First-principles data

| Crystal | Symmetry | Theory | Remark | Result |
|---|---|---|---|---|
| C4H4AgN3O2 | Pca21 | r2SCAN+rVV10 shifted to the HSE06 gap | - | refractive index at long wavelengths 1.75; electronic permittivity 3.06; refractive index at 589 nm 1.78; birefringence at long wavelengths 0.215; birefringence at 589 nm 0.231; Abbe number 39 |
| cubic LaAuInGa | F-43m, #216 | r²SCAN | - | electrons per atom (filled shells, In 5s) 1.1; band centre from the Fermi level (filled shells, In 5s) -5.61 eV; electrons per atom (filled shells, In 5p) 2.0; band centre from the Fermi level (filled shells, In 5p) -3.00 eV; electrons per atom (filled shells, Ga 4s) 1.3; band centre from the Fermi level (filled shells, Ga 4s) -5.81 eV |
| triclinic C3H9N3O3 | P-1, #2 | r2SCAN+rVV10 | - | electron effective mass 5.70 m_e |
| orthorhombic Mg3CuZn2 | Cmcm, #63 | r²SCAN | - | plasma frequency 6.24 eV; rms Fermi velocity 9.61 ×10⁵ m/s; resistivity times mean free path 12.8 ×10⁻¹⁶ Ω m²; lowest plasma frequency 5.54 eV; highest plasma frequency 6.63 eV; resistivity times mean free path along best axis 11.4 ×10⁻¹⁶ Ω m² |
| orthorhombic La5AuIn2 | Pbam, #55 | r²SCAN | - | absorption of a small sphere in water (400 to 700 nm) 22 μm²/μm³; absorption of a small sphere in water (700 to 1350 nm) 4.8 μm²/μm³ |
| rhombohedral Bi5Al3Br12 | R-3c, #167 | r2SCAN+rVV10 | - | mean Bader basin volume (Bi) 35.2 Å³; mean Bader basin volume (Al) 5.2 Å³; mean Bader basin volume (Br) 38.3 Å³ |
| triclinic Ag2BiAuCl6 | P1, #1 | r2SCAN+rVV10 | - | theoretical least direct gap 2.72 eV; theoretical band gap with spin-orbit coupling 2.03 eV |
| ScFe2P2 | I4/mmm | r²SCAN | - | mean Bader basin volume (Sc) 10.3 Å³; mean Bader basin volume (Fe) 10.9 Å³; mean Bader basin volume (P) 15.4 Å³ |
| Ag2GeTeS2 | Imm2 | r2SCAN+rVV10 | - | mean Bader basin volume (Ag) 22.6 Å³; mean Bader basin volume (Ge) 16.4 Å³; mean Bader basin volume (Te) 36.4 Å³; mean Bader basin volume (S) 25.5 Å³ |
| triclinic C16H18CuN4O12 | P-1, #2 | r2SCAN+rVV10 | - | mean Bader basin volume (N) 14.0 Å³; mean Bader basin volume (H) 3.4 Å³; mean Bader basin volume (Cu) 9.6 Å³; mean Bader basin volume (C) 7.9 Å³; mean Bader basin volume (O) 16.0 Å³ |
| hexagonal LaAuO2 | P6_3/mmc, #194 | r2SCAN shifted to the HSE06 gap | - | onset of direct absorption at 1 per μm 3.94 eV; theoretical onset above band gap 0.20 eV; onset of direct absorption at 10 per μm 4.23 eV; direct absorption at 589 nm 0.00 per μm; efficiency of an ideal solar cell 0.5 μm thick by direct absorption 0.1 % |
| monoclinic La2Ir2Al3 | C2/m, #12 | r²SCAN | - | shear modulus 42.1 GPa; Young's modulus 111 GPa; Poisson ratio 0.32; density 8.42 g/cm³; hydrostatic bulk modulus 102 GPa; universal anisotropy index 1.2 |
| cubic PrMg2 | Fd-3m, #227 | r²SCAN | 4f levels left out | theoretical band gap 0.00 eV |
| La2Ag6Ga3 | P-62m | r²SCAN | - | quadrupole coupling size (Ga) 7.41 MHz; highest NQR line (Ga) 3.82 MHz |
| rhombohedral La4Ag2InGa | R-3m, #166 | r²SCAN | - | log moment slope with log volume -2.34; hydrostatic bulk modulus 52.2 GPa |
| rhombohedral Y3Pt7Ag2 | R-3m, #166 | r²SCAN | - | nearest neighbours (Pt–Pt) 2.65 Å; nearest neighbours (Pt–Ag) 2.76 Å; nearest neighbours (Y–Pt) 3.05 Å; nearest neighbours (Y–Ag) 3.13 Å |
| triclinic Zr3MoMn8 | P1, #1 | r²SCAN | - | volume 15.9 Å³/atom |
| triclinic C8H6ClF3N2O4 | P-1, #2 | r2SCAN+rVV10 shifted to the HSE06 gap | - | onset of direct absorption at 1 per μm 4.25 eV; theoretical onset above band gap 0.00 eV; onset of direct absorption at 10 per μm 4.28 eV; direct absorption at 589 nm 0.00 per μm; efficiency of an ideal solar cell 0.5 μm thick by direct absorption 0.0 % |
| orthorhombic TaICl3 | Immm, #71 | r2SCAN+rVV10 | - | formation energy -1.36 eV/atom |
| monoclinic K5AmO5 | C2/m, #12 | HSE | - | theoretical least direct gap 2.64 eV |
| orthorhombic Pd3In2As | Cmcm, #63 | r²SCAN | - | nearest neighbours (Pd–As) 2.48 Å; nearest neighbours (Pd–In) 2.76 Å |
| monoclinic Sr3Pt2Sn4 | C2/m, #12 | r²SCAN | - | interband ε2 (0.5 eV) 34; interband ε2 (0.75 eV) 29; interband ε2 (1 eV) 30; interband ε2 (1.25 eV) 26; interband ε2 (1.5 eV) 20; interband ε2 (2 eV) 12 |
| tetragonal BaSr2Ag3 | P4/mmm, #123 | r²SCAN | - | mean interband ε2 from 800 to 2500 nm 7.4 |
| C5H3ClCuNS | P21/c | r2SCAN+rVV10 | - | electrons per atom (filled shells, H 1s) 0.6; band centre from the valence band top (filled shells, H 1s) -7.43 eV; electrons per atom (filled shells, S 3p) 4.4; band centre from the valence band top (filled shells, S 3p) -3.90 eV; electrons per atom (filled shells, Cl 3p) 5.0; band centre from the valence band top (filled shells, Cl 3p) -5.23 eV |